rev-vdW-DF2 run on Al(CH₃)₂ adsorbed on the CH₃-precovered Al-terminated θ-CuAl₂(001) surface (6.8 CH₃/nm²), 1.46 nm² cell (remark: the surface itself rearranges; the layer rearranges into a higher form than its reference, and a lower one may exist) finished: shortest bond from adsorbate Al to surface Al = 2.65 Å, r_max(Al–C), adsorbate-internal bonds = 1.99 Å, r_max(C–H), adsorbate-internal bonds = 1.11 Å
TASK run on Si substituting for C close to the interface of SiO₂ with the polar 4H-SiC surfaces, 0.4 Å into the 4H-SiC from interface 2, the C face, (000-1), of 4H-SiC against SiO2, at a site bonded to 4 Si (remark: one site in one model; one charge is only metastable; includes a wider rearrangement of the stack; the same calculation in HSE06 missed its lab check) finished: +2/+1 trap level above the valence band edge of 4H-SiC = -1.85 eV
r2SCAN+rVV10 run on Br-adsorbed Mo(110) (θ = 7.2 Br/nm², initially adsorbate-free surface), reaction HBr(g) → Br(surface) + 1/2 H2(g), 0.84 nm² cell (remark: this method missed its lab check) finished: average reaction energy from zero to this coverage = -2.35 eV
DD-RSH-CAM run on zinc blende ZnSe, Si in an interstitial position (Siᵢ) (remark: a lower state may be missing; a charge may not be stable; this method missed its lab check) finished: (+/2+) defect level above the top of the valence band = 1.92 eV, (+/2+) defect level below the bottom of the conduction band = 1.16 eV, (0/+) defect level above the top of the valence band = 2.00 eV, donor ionization energy (0/+) = 1.08 eV, acceptor ionization energy (−/0) = 2.81 eV, (−/0) defect level below the bottom of the conduction band = 0.27 eV
r2SCAN-D4//ωB97X-D3(BJ) run on YCl₂⁺ + SH + 2e⁻ channel in electron ionization of gas-phase YCl₂(SH) (remark: not checked against measurements) finished: 0 K thermochemical threshold energy = 10.52 eV
r2SCAN+rVV10 run on AlMe3 adsorbed on fluorinated α-Al2O3(0001), with 5.1 terminal F and 5.1 bridging F per nm², coverage 0.73 per nm², intact (remark: partly dissociated, with a bond stretched by over 18%; at best metastable, as a reacted form is lower in r2SCAN+rVV10) finished: total Bader charge summed over the adsorbate atoms, net of nuclear charge = 0.16 e, adsorbate-induced shift of the vacuum level = -1.22 eV
LAK on r2SCAN geometries run on amorphous InGaZnO₄ generated with a cooling rate of 3 K/ps, In atom (bonded to 6 O; 3.72 Å from the defect) at an O vacancy holding one H (charge +1; as H on metal; the missing O was bonded to 2 In and 1 Ga; nearest metals Ga at 1.9 Å, In at 2.0 Å, In at 2.4 Å, Ga at 3.3 Å and Zn at 3.4 Å) (remark: such values missed their lab check, which had only other elements; a learned potential made the glass) finished: indium-115 quadrupolar coupling C_Q = -240 MHz
scalar-relativistic PBE0 run on isolated neutral Ca–Mn diatomic system, lowest electronic state found, spin-unrestricted (remark: unlike r2SCAN's) finished: net number of unpaired electrons at 1.4 Å = 3
r2SCAN run on S substituting for Si at the coincidence interface of tetragonal WSi₂(110) with Ta-terminated WC-type TaN(0001), most stable site, one solute atom per 0.71 nm², matched at 4:9 surface cells, rotated by 0.2°, TaN strained by 3.1% and 2.3% (remark: an idealized interface, with no sites tried inside the TaN) finished: nearest Ta neighbour distance from the S solute = 2.45 Å, nearest W neighbour distance from the S solute = 2.46 Å, nearest Si neighbour distance from the S solute = 2.59 Å, Q_Bader(S solute) = -1.10 e, S solute Voronoi volume = 13.7 Å³
rev-vdW-DF2 run on reaction Ru(CH3)Cp(CO)2* → Ru(cyclo[CCHCHCHCH])(CH3)(CO)2* + H* on Ru(0001) (remark: this method missed its lab check; it probably has a faster way to split) finished: E_a from the adsorbed reactant = 0.19 eV, E_a,app (from the gas-phase reactant) = -2.64 eV
B3LYP-D4/C-PCM with no outer waters run on aqueous [Zn(C3H2O4)(OH)(H2O)3]⁻, distorted trigonal bipyramidal, singlet, ligand bound by 1 carboxyl O; ligand, in any protonation state: malonate finished: Zn–O(carboxyl) bond length = 2.029 Å, Zn–O(hydroxide) bond distance = 1.912 Å, shortest Zn–O(water) distance = 2.085 Å, longest Zn–OH2 bond length = 2.247 Å
PBEsol run on Co in P6₃/mmc, unsupported nanowire of diameter 0.46 nm with its axis along [2-1-10], made, 4 atoms per repeat finished: maximum atomic magnetic moment = 1.83 Bohr magnetons, lowest signed atom-resolved magnetic moment (positive along the largest moment) = 1.80 Bohr magnetons, net total of the atom-resolved magnetic moments (4-atom cell) = 7.26 Bohr magnetons